Simulation summary

formula; space group; method; hull distance [meV atom⁻¹]; density [g/cc]; formation energy with SOC [eV per atom]
HfGeMoO6; P42nm, #102; r2SCAN+U; 80; 7.35; -2.553